{"compound": "bare Mo(110) vs. a-SiO₂ (4.1 OH/nm²)", "system": "initial uptake of Mo(CO)6 after the inhibitor (dimethylamino)trimethylsilane (100 Pa; a layer with a one-molecule gap in each cell wherever it stays), precursor pressure of 10 Pa", "method": "transition-state theory on optB88-vdW//r2SCAN+rVV10 (no better than guessing on published processes)", "remark": "r2SCAN+rVV10 missed its lab check on sticking probabilities; first steps on ideal surfaces, not a film's selectivity; one patch of a glass that a learned potential made; the slab has a lower form; this approach missed its lab check on selectivity; uptake on Mo(110) may be too high; uptake on SiO2 is rough", "log10(R_Mo(110)/R_SiO₂) for uptake at 150 °C": 11.5, "log10(R_Mo(110)/R_SiO₂) for uptake at 250 °C": 10.0}